r²SCAN+rVV10//rev-vdW-DF2 predicts that CO2 adsorbed on O-precovered Ru(0001) with 11.8 O atoms per nm² (1.02 nm² cell) (remark: the same calculation in rev-vdW-DF2 missed its lab check on clean surfaces) has an adsorption energy (negative if bound) of -0.29 eV.
r²SCAN+rVV10 predicts that the band of the Al-O stretch of OH bonded to two Al and Hf (mixed with the motion of the slab's own bonds; bend of OH bonded to two Al; the lower in wavenumber of 2 such; one mode per cell) at the reacting site after the step O-H* + O-HfCl3* → (O)2HfCl2* + HCl (earlier: HfCl4 binds at O-H and loses Cl as HCl) on OH-terminated α-Al2O3(0001) with 15.3 bridging OH nm⁻² (1.4 nm² cell) (remark: not checked against measurements; the product may have lower forms; less sure, as it couples to atoms that were held) has an infrared intensity (per cell, field normal to the surface) of 28 km/mol.
DFT-HSE06 gives oxygen vacancy near the a-Al2O3/a-InGaZnO4 interface (5.1 Å into the amorphous InGaZnO4 from interface 2, at a site bonded to 2 In + 2 Zn) (remark: one site in one model) a net spin moment (charge state +1) of 1 μB, a shortest distance across the vacancy, Zn-In (charge state +1) of 2.89 Å and a largest Hirshfeld spin of one atom, on In (charge state +1) of 0.18 μB.
r²SCAN+rVV10 gives a C atom (bonded to 3 H and C; C-C 1.53 Å; one of 8 alike) of gaseous (N,N'-diisopropylacetamidinato)copper dimer ([Cu(iPr-amd)]2) (isolated molecule) a bond length C-H of 1.09 Å.
HSE06 on r²SCAN geometries gives a Zn atom (neighbours O at 1.97, 2.03, 2.07 and 2.19 Å; H at 1.86 Å; nearest metal Zn at 2.96 Å; 1.79 Å from the defect) at an O vacancy holding one H (charge +1; as H on metal; the missing O was bonded to 2 In and 2 Zn; nearest metals Zn at 1.8 Å, In at 2.2 Å, Zn at 2.6 Å, In at 3.1 Å and Ga at 3.1 Å) in amorphous In-Ga-Zn oxide (In:Ga:Zn = 3:1:1) (remark: such values missed their lab check; a learned potential made the glass) a quadrupole coupling C_Q of ⁶⁷Zn of 16.7 MHz and a field-gradient asymmetry η of 0.71.
rev-vdW-DF2 gives a supported cluster of 2 iridium atoms on bare β-Si3N4(0001) (unreacted with the surface) (remark: the same calculation in r2SCAN+rVV10 missed its lab check; the surface is metastable, as it has a lower form) an energy of the heaped or upright form less the flat-lying form of 4.23 eV.
r²SCAN+rVV10 gives an m-HfO2 (111) slab in vacuum (P21/c, 5 cation layers) (with 4 × (O replaced by 2 F) on each face per 49 Å² cell) (remark: the same calculation in HSE06 missed its lab check; the k-mesh can miss a band edge) an ionisation energy (from the bulk band edge, mean of both faces) of 9.96 eV.
HSE06-D3(BJ)//r²SCAN+rVV10 with a CCSD(T) cluster correction gives the etch step (*Si)(*SiH)2SiF + HF(g) + HF(g) → (*SiH)2SiF2 + *SiH + HF(g) (HF breaking the Si-Si back bond, with a second HF as the proton's relay) on Si(110), with one H on each top Si atom (1.25 nm² cell) (remark: not checked against measurements) a co-adsorption energy of both molecules before reaction (negative if bound) of -0.60 eV, a reaction energy (from the separated reactants to the separated products) of -0.95 eV, a reaction energy (from the separated reactants to the adsorbed products, before desorption) of -1.16 eV and a desorption energy of the gaseous product of 0.21 eV.
CCSD(T)//ωB97X-D3(BJ) predicts that the EI fragmentation SiF2(NH2) + e⁻ → [NH2]⁺ + SiF2 + 2e⁻ (gas phase) (remark: not checked against measurements) has a thermochemical threshold energy at 0 K of 13.65 eV.
rev-vdW-DF2 predicts that the reaction Ti(CH3CH(CH3)O)4(NH3)* → Ti(CH3CH(CH3)O)3(NH3)* + CH3CH(CH3)O* on N/Ti-terminated TiN(100) (remark: this method puts whole depositions too far uphill) has a reaction energy (each species adsorbed separately) of 0.82 eV.
B2GP-PLYP-D3(BJ)//ωB97X-D3(BJ) gives the reaction TiOBr2(g) → TiOBr(g) + Br(g) (remark: not checked against measurements) a bond dissociation energy at 0 K of 4.08 eV.
DFT-r2SCAN predicts that a Zn atom (bonded to 4 O; 3.44 Å from the defect) at an O vacancy (charge 0; the missing O was bonded to 1 Ga and 3 Zn; nearest metals Ga at 1.6 Å, Zn at 1.6 Å, Zn at 1.9 Å, Zn at 2.5 Å and Zn at 3.3 Å) in amorphous indium gallium zinc oxide with an atomic ratio of In:Ga:Zn = 1:3:6 (remark: not checked against measurements; a learned potential made the glass; with the core hole its sign may differ) has an initial-state Zn 1s binding-energy shift (relative to its element's mean in the defect-free film) of -0.11 eV and an initial-state Zn 1s binding-energy shift (relative to the same atom without the defect) of -0.03 eV.
RPBE//rev-vdW-DF2 gives C6H6 adsorbed on silicon-terminated C54-TiSi2(111) after deposition of 17.6 at./nm² of silicon (1.82 nm² cell) (remark: the same calculation in rev-vdW-DF2 missed its lab check on clean surfaces; the layer is metastable) an adsorption energy (negative if bound) of 0.22 eV.
DFT-r2SCAN predicts that a Sb-for-Zn substitution (Sb_Zn) in zincite (zinc monoxide) (charge +1, atom: Sb with 4 O at 2.04 to 2.13 Å, part of the defect) has a Bader charge of Sb (ground state) of 1.95 e.
r²SCAN-D4//ωB97X-D3(BJ) predicts that the EI fragmentation ZnH(CF3) + e⁻ → [CF3]⁺ + ZnH + 2e⁻ (gas phase) (remark: not checked against measurements) has a thermochemical threshold energy at 0 K of 12.03 eV.
r²SCAN+rVV10//rev-vdW-DF2 predicts that N(CH3)2 adlayer on the Si-terminated NiSi2 (111) facet (1.15 nm² cell) (remark: not checked against measurements) has a mean formation energy per adsorbate (6.1 per nm², against CH4(g), NH3(g) and H2(g)) of 1.83 eV.
DFT-r2SCAN predicts that the N-for-O substitution in amorphous Ga-Zn oxide with 5 Ga to every 1 Zn (at an O site originally bonded to Ga at 1.87 Å, Ga at 1.93 Å, Ga at 1.95 Å) (remark: a learned potential made the glass; not checked against measurements, and a related check on crystals missed; a single hole may be bound too weakly; one site in one model) has a transition level below conduction band (+1/0) of 1.26 eV, a transition level below conduction band (0/-1) of 1.05 eV, a transition level above valence band (+1/0) of 0.85 eV and a transition level above valence band (0/-1) of 1.06 eV.
RPBE//rev-vdW-DF2 predicts that the reaction cyclo[C(CH2CH3)(Si)CHCHCHCH]* → (EtCp)* + Si* on Si-terminated IrSi(011) (axes b < a < c) (remark: not checked against measurements) has a reaction energy (each species adsorbed separately) of -0.13 eV.
HSE06 on r²SCAN geometries predicts that an O atom (bonded to 2 In and 2 Zn; 3.58 Å from the defect) at interstitial H (charge +1; as a hydroxyl; nearest metals In at 2.5 Å, In at 2.7 Å, In at 2.7 Å, Zn at 2.7 Å and Ga at 2.7 Å) in a-InGaZnO4 obtained at a quenching rate of 3 K ps⁻¹ (remark: such values missed their lab check; a learned potential made the glass; the sign means little, as η is near 1) has a quadrupole coupling C_Q of ¹⁷O of -1.85 MHz.
transition-state theory on HSE06-D3(BJ)//r²SCAN+rVV10 predicts that the reaction C4H12NOSi* + H* → C4H13NOSi at a full inhibitor layer of bis(dimethylamino)dimethylsilane (bound by SiMe2(NMe2)2 + H* → SiC4H12N* + C2H7N; 3.1 per nm²) on amorphous Ta2O5 with 4.7 OH/nm² (1.27 nm² cell) (remark: r2SCAN+rVV10 missed its lab check on layers' densities and losses; one patch of a glass that a learned potential made; the loss may only thin the layer; the slab has a lower form) has a log10 of the net rate per site in s⁻¹, ignoring competing reactions (150 °C) of -5.0, a log10 of the net rate per site in s⁻¹, ignoring competing reactions (250 °C) of -0.1, a log10 of the net rate per site in s⁻¹, ignoring competing reactions (350 °C) of 3.2 and a log10 of the net rate per site in s⁻¹, ignoring competing reactions (450 °C) of 5.5.
transition-state theory on optB88-vdW//r²SCAN+rVV10 gives H2 adsorbed on Cu2O(100) with 5.6 bridging OH per nm² (a model of copper's native oxide), carrying the product of O-H* + RuO4 → O-RuO3(OH)* (1.43 nm² cell, gas at 10 Pa) (remark: not checked against measurements; the precursor's own reaction is doubtful) a log10 of the equilibrium fractional coverage by the intact molecule, ignoring reactions (250 °C) of -7.7.
TASK gives interstitial H near the interface of orthorhombic Hf0.5Zr0.5O2(100) on amorphous SiO2 (4.1 Å into the orthorhombic Hf0.5Zr0.5O2 from interface 1, bonded to 1 O at charge +1, bonded to 1 Hf + 1 Zr at charge -1) (remark: one site in one model; a metastable level in HSE06; the H stays a proton, with its electrons on the stack's own atoms; the same calculation in HSE06 missed its lab check) a transition level above valence band of orthorhombic Hf0.5Zr0.5O2 (+1/0) of 4.84 eV and a transition level above valence band of orthorhombic Hf0.5Zr0.5O2 (0/-1) of 1.96 eV.
ωB97M-V//ωB97X-D3(BJ) gives gaseous SnH2(NH2) (name: amidodihydridotin) (remark: not checked against measurements) a vertical ionization energy of 7.79 eV, an adiabatic ionization energy of 6.91 eV, a vertical electron affinity of 1.09 eV, an adiabatic electron affinity of 1.77 eV and an anion vertical detachment energy of 2.41 eV.
ωB97M-V//ωB97X-D3(BJ) predicts that the gas-phase dissociation SnMe(SiH3) → SnMe + SiH3 (remark: not checked against measurements) has a bond dissociation energy at 0 K of 2.20 eV.
r²SCAN ΔSCF on r²SCAN+rVV10 geometries predicts that a Zr atom (bonded to 4 Br, and to 2 O of the surface) of intact adsorbed ZrBr4 on α-cristobalite SiO2(101) with 4.9 Q³ silanols/nm² (coverage 0.61 per nm²) (remark: its lab check passed, but had no case like this; its calibration, in a metal, may not carry over; less sure for a transition metal in a compound) has a core-level Zr 3d5/2 binding energy (from the vacuum level of the adsorbate-free surface, calibrated to one measured line) of 188.29 eV.
DFT-r2SCAN predicts that interstitial H in amorphous In-Zn oxide (In:Zn = 5:1) (charge -1, with H bonded to In at 1.87 Å, In at 2.00 Å, and 2.69 Å from the nearest O) (remark: a learned potential made the glass; this method's wavenumbers just missed their lab check) has a highest harmonic wavenumber of H of 1360 cm-1 and a Bader charge of H of -0.45 e.
r²SCAN-D4//ωB97X-D3(BJ) predicts that the gas-phase ion-pair formation e⁻ + AsCl2(OEt) → AsCl(OEt)⁺ + Cl⁻ + e⁻ (remark: not checked against measurements) has a thermochemical threshold energy at 0 K of 7.46 eV.
ωB97M(2)//PBE0-D3(BJ) gives the gas-phase reaction Al(CH3CH(CH2)CH3)2F → Al(CH3CH(CH2)CH3)(CH3)F + CH3CHCH2 (remark: the same calculation in ωB97M-V missed its lab check on main-group barriers) an activation enthalpy at 298 K (one step) of 157.2 kJ/mol.
transition-state theory on HSE06-D3(BJ)//r²SCAN+rVV10 (no better than guessing on published processes) gives the initial uptake of SnCl4 with no inhibitor on clean Si(100)-p(2×2) with buckled dimers vs. amorphous HfO2 with 6.7 OH/nm² (precursor at 10 Pa) (remark: r2SCAN+rVV10 missed its lab check on sticking probabilities; first steps on ideal surfaces, not a film's selectivity; one patch of a glass that a learned potential made; this approach missed its lab check on selectivity; uptake on HfO2 may be too high; uptake on bare Si may be too high) a log10 of the uptake rate on bare Si over that on HfO2 (250 °C) of 0.0, a log10 of the uptake rate on bare Si over that on HfO2 (400 °C) of 0.0 and a log10 of the uptake rate on bare Si over that on HfO2 (550 °C) of 0.3.
ωB97X-D3(BJ) gives gaseous GaMe2(NH2) (name: amidodimethylgallium) a zero-point energy of 2.651 eV.
r²SCAN+rVV10 predicts that HfCl4 adsorbed on a full inhibitor layer of butanal (bound by butanal → C4H7O* + ½ H2; 6.1 per nm²), less one molecule per cell, on clean Co(0001) surface (1.47 nm² cell) (remark: not checked against measurements; the reference layer relaxed to a lower form) has a molecular adsorption energy (negative if bound) of -0.36 eV.
optB88-vdW//rev-vdW-DF2 gives the conversion of acac* and O* into CH3C(O)CHC(CH2)O* and OH* over Rh(111) (acac: acetylacetonate) (remark: the same calculation in rev-vdW-DF2 missed its lab check) an activation barrier from the separately adsorbed reactants of 1.17 eV.